compound	functional	remark	result
a-Ta$_{15.6}$Ge$_{8.8}$La$_{3.4}$Si$_{3.4}$O$_{68.7}$	DFT (r2SCAN)	a learned potential made the glass	static relative permittivity 12.1
tungsten-iridium-iron metallic glass (58 at.% W, 37 at.% Ir and 5 at.% Fe)	DFT (r2SCAN)	a learned potential made the glass	ρ 19.26 g cm⁻³; average atomic coordination 12.2; average nearest-neighbor bond length 2.799 Å; ΔE$_{form}$ 0.124 eV/atom